{"compound": "monoclinic hafnium oxide", "space_group": "P21/c, no. 14", "system": "Mg-for-Hf substitution (MgHf), net spin 0 μB at charge 0 and 1 μB at charge -1", "method": "r2SCAN", "remark": "one charge is never the lowest (negative U); from an extrapolated curve; such values missed their lab check", "relaxation energy in charge state 0, from the equilibrium geometry of charge state -1 [eV]": 1.61}
{"compound": "anatase TiO2(101) after fluorination to 10.3 F nm⁻²", "system": "reaction Ti* + 4 F* + SiCl4(g) → Ti vacancy + TiF3Cl(g) + SiFCl3(g) at a top Ti atom (originally bonded to 4 O and 2 F), 1.16 nm² cell", "method": "HSE06-D3(BJ)//r2SCAN+rVV10", "remark": "r2SCAN+rVV10 missed its lab check on which materials etch", "overall reaction energy per atom removed [eV]": 3.37}
{"compound": "a shorted capacitor of tetragonal (P4mm) KNbO3 (001) between Pd(001) electrodes", "system": "16 cation planes thick, ending in NbO2 below and KO above, fcc Pd strained to fit the film, abrupt single-domain model, polarized toward the top interface, reached by spontaneous reversal from the opposite polarity, planes counted from the interface that the polarization points away from", "method": "r2SCAN+rVV10", "remark": "not checked against measurements", "layer-resolved density of states at E_F for cation layer 13 [per eV per cation]": 0.0019, "layer-resolved density of states at E_F for cation layer 14 [per eV per cation]": 0.00012, "layer-resolved density of states at E_F for cation layer 15 [per eV per cation]": 0.029, "layer-resolved density of states at E_F for cation layer 16 [per eV per cation]": 0.019}
{"compound": "amorphous In-Ga-Zn-O (In:Ga:Zn = 1:3:2)", "system": "Zn atom (bonded to 3 O; 3.74 Å from the defect) at interstitial H (charge +1; as a hydroxyl; nearest metals Ga at 2.4 Å, Zn at 2.6 Å, In at 2.6 Å, Ga at 2.7 Å and Zn at 2.9 Å)", "method": "r2SCAN", "remark": "such values missed their lab check; a learned potential made the glass", "C_Q(⁶⁷Zn) [MHz]": 51.8, "asymmetry parameter η of the electric field gradient tensor": 0.27}
{"compound": "F_O defect in amorphous InGaZnO4 with a low mass density of 5.24 g cm⁻³", "system": "at an O site originally bonded to Ga at 1.82 Å, In at 2.15 Å, In at 2.19 Å, Fermi level at the conduction band minimum, against ½F2 and ½O2", "method": "DD-PBE0", "remark": "a learned potential made the glass; not checked against measurements; one site in one model; includes a lasting rearrangement of the glass", "defect formation energy, q = -1 [eV]": -0.06}
{"compound": "TaN (tantalum nitride)", "space_group": "P-6m2, no. 187", "system": "WC-type structure, under a constant hydrostatic pressure of 4 GPa, in tension along [0001], other stresses relaxed, stress and strain counted from the hydrostatic state", "method": "r2SCAN", "remark": "not checked against measurements; in r2SCAN an instability sets in before the peak", "ideal tensile strength (first maximum of the true stress) [GPa]": 126.4, "engineering strain corresponding to the ideal tensile strength [%]": 32.5}
{"compound": "amorphous In-Ga-Zn oxide (In:Ga:Zn = 5:1:6)", "system": "O atom (neighbours Ga at 1.87 Å (which has 4 O), Zn at 2.01 Å (4 O), In at 2.09 Å (5 O); 2.37 Å from the defect) at an O vacancy (charge +2; the missing O was bonded to 2 In and 1 Zn; nearest metals Zn at 2.1 Å, In at 2.4 Å, In at 2.4 Å, Zn at 3.0 Å and In at 3.3 Å), 1 eV broadening, energy scale calibrated to ZnO's measured peak", "method": "r2SCAN with a full core hole", "remark": "such values missed their lab check; a learned potential made the glass; includes a lasting rearrangement of the glass", "onset energy of the oxygen K-edge NEXAFS spectrum at the 0.25 Mb level [eV]": 531.64, "center of mass of the O K-edge XAS spectrum between 528 and 548 eV [eV]": 538.45, "oxygen K-edge absorption peak energy (1st of 3 peaks) [eV]": 532.7, "hν at the 2nd of 3 O K-edge absorption maxima [eV]": 537.3, "energy of the 3rd of 3 peaks in the O K-edge XAS spectrum [eV]": 544.4}
{"compound": "unsupported (011) nanosheet comprising 3 cationic layers of orthorhombic Pca21-Hf0.5Zr0.5O2", "system": "polar axis c, Hf and Zr in alternate planes, bare, faces named by its polarization as cut", "method": "one-shot HSE06 on r2SCAN+rVV10 orbitals and geometries", "remark": "not checked against measurements; the film left that phase as it relaxed, and what it became depends on the search; the k-mesh can miss a band edge", "IE (positive polar face) [eV]": 6.96, "IP on the negative side of the polarization [eV]": 8.38, "EA of the positively polarized surface [eV]": 1.66, "electron affinity of the negative polar surface [eV]": 3.08, "calculated bandgap energy (counting any surface states) [eV]": 5.30}
{"compound": "a single Ru adatom on monolayer MoS2", "method": "HSE06//r2SCAN+rVV10", "remark": "the same calculation in r2SCAN+rVV10 missed its lab check on barriers", "adatom migration barrier for hopping in the most favorable direction [eV]": 0.858}
{"compound": "hafnium-terminated CuAl2-type Hf2Si(101) with an atomically flat, uncontaminated surface", "system": "cut with its top layer 0.38 Å above the next (Si) layer, primitive surface cell", "method": "LAK + Boltzmann transport", "remark": "the same calculation in r2SCAN missed its lab check on pure metals", "drift-momentum loss fraction 1 − p on electron scattering (specular = 0)": 0.664, "excess resistivity × film thickness per surface, thick-film limit, mean over current directions [μΩ cm nm]": 43.14, "(ρ_film − ρ_0)·t/2 for a thick film with two identical surfaces, j ∥ [010] [μΩ cm nm]": 34.68, "(ρ_film − ρ_0)·t/2 for a thick film with two identical surfaces, j ∥ [10-1] [μΩ cm nm]": 51.28, "non-specularity 1 − p of electron scattering, unrelaxed geometry (0 if specular)": 0.675, "Δρ·d per surface, thick-film limit, p = 0 [μΩ cm nm]": 64.93}
{"compound": "yttrium-doped wurtzite Ga0.75Sc0.25N (2.08% of cation sites)", "system": "stress-free, one quasi-random Ga35Sc12YN48 cell, single domain", "method": "LDA", "remark": "the same calculation in r2SCAN+rVV10 missed its lab check", "piezoelectric coefficient d33 [pm/V]": 10.7, "piezoelectric coefficient d31 [pm/V]": -4.3, "piezoelectric coefficient d15 [pm/V]": -4.0, "effective d33,f of a film clamped by its substrate, along c [pm/V]": 6.49}
{"compound": "HF adsorbed on Pt(111)", "method": "rev-vdW-DF2", "r(F–H) within the adsorbate [Å]": 0.95}
{"compound": "NH3 adsorbed on bare amorphous Al2O3", "system": "coverage 0.90 per nm², intact", "method": "RPBE-D3//r2SCAN+rVV10", "remark": "not checked against measurements; one small patch, and a learned potential made the glass", "E_ad (negative values indicate attraction to the surface) [eV]": -1.41}
{"compound": "B2 nickel monoaluminide", "space_group": "Pm-3m, no. 221", "system": "Mo-for-Al substitution (MoAl)", "method": "PBEsol", "remark": "not checked against measurements", "relaxation volume [Å^3]": 4.2, "strain derivative of the formation energy under tensile biaxial strain in the (001) plane [meV/%]": -32, "formation energy change per unit tensile strain under [100] uniaxial stress [meV/%]": -10}
{"compound": "SiH3(NiPr2) on an a-SiO2 surface with an OH density of 4.1 nm⁻²", "system": "coverage 0.69 per nm², reacted: split into SiC6H16N (on O) and H (on Si), 1 Si-H bond opened", "method": "RPBE-D3//r2SCAN+rVV10", "remark": "the same calculation in r2SCAN+rVV10 missed its lab check; one small patch, and a learned potential made the glass; the surface is metastable, as it has a lower form; other products may be lower", "E_ads for reactive adsorption from the gas phase (negative if exothermic) [eV]": -1.72}
{"compound": "β-gallium oxide", "system": "defect pair of a N-for-O substitution and a N-for-O substitution (NO–NO), in its lowest form at each charge", "method": "HSE06", "remark": "not checked against measurements", "minimum eigenvalue of the elastic dipole tensor P(q = +2), electron chemical potential at the VBM (positive for a defect that expands the host) [eV]": -1.7, "intermediate principal component of the defect elastic dipole in charge state +2, Fermi energy at the valence-band maximum, positive for a defect that expands the host [eV]": 10.3, "largest principal value of the elastic dipole tensor in charge state +2 with the Fermi level at the VBM (positive for lattice expansion) [eV]": 15.6}